MeCHO adsorbed on bare Mo(110) (coverage 0.89 per nm², intact) was studied in rev-vdW-DF2, where its shortest bond length between an O atom of the adsorbate and an Mo atom of the surface equals 2.08 angstrom.